Calculated properties

short-circuited Ir(110)/Hf0.5Zr0.5O2(100)/Ir(110) capacitor with a tetragonal (P42/nmc) film, 8 cation planes thick, ordered alloy, clamped to the polar phase's lattice, pseudocubic indices, fourfold axis in the plane along the polar phase's long axis, fcc Ir strained to fit the film, abrupt single-domain model by r²SCAN+rVV10 (remark: not checked against measurements) -> out-of-plane polarization Pz of the film's central structure, evaluated at zero field with cubic fluorite as the reference 0.0 μC/cm², electric displacement field at the center of the film 0.0 μC/cm², through-thickness strain in the middle of the film relative to bulk strained to the same in-plane lattice 0.2 %